Simulation summary

1. Rh2 Sr1 Y1(001) surface [Pmmn, no. 59], slab: large: the study of adsorption in BEEF-vdW (on RPBE's structures) spread of the adsorption energy of H over BEEF-vdW's ensemble 0.10 eV, spread of the adsorption energy of CH3 over BEEF-vdW's ensemble 0.18 eV, spread of the adsorption energy of H less that of CH3 over BEEF-vdW's ensemble 0.09 eV
2. K1 O2 Zr1 [R-3m, no. 166]: DFT-r2SCAN volume 14 Å³/atom
3. Eu2 La1 [R-3m, no. 166]: r2SCAN+rVV10 largest atomic moment 7.39 μB, magnetisation 0.00 T, size of the spin polarisation at Fermi level 0.00 %, lead of parallel spins over the best other order -41 meV per magnetic atom
4. C4 Ge1 Si3 [P63mc, no. 186]: r2SCAN+rVV10 net moment 0.0 μB/atom
5. magnetoplumbite-type SrGa12O19(10-12) surface: DFT-r2SCAN ionization energy 5.3 eV
6. Ni5 O12 Pt3 [R3c, no. 161]: DFT-r2SCAN shear modulus 86 GPa, Young's modulus 227 GPa
7. C5 Hf4 Mo1 [I4/m, no. 87]: DFT-r2SCAN calculated band gap 0.0 eV
8. Au3 Cu1 Ti4(041) surface [Pmma, no. 51]: DFT-r2SCAN surface energy 1.6 J/m2
9. Cu1 Mn1 O2 [C2/m, no. 12]: DFT-r2SCAN density 5.46 g/cm³, energy above competing phases -9 meV/atom, cohesive energy 4.72 eV/atom; vs measured: density = 5.46 g/cm³ (crednerite, calculated from X-ray cell)
10. Hf4C3As [P63/mmc]: DFT-r2SCAN net moment 0.0 μB/atom
11. Al1 Cu1 Ni2(112) surface [I4/mmm, no. 139], spin-restricted: DFT-r2SCAN surface energy 2.0 J/m2
12. Cd1 Sc2 Se4 [Fd-3m, no. 227]: DFT-r2SCAN shear modulus 22 GPa, Young's modulus 59 GPa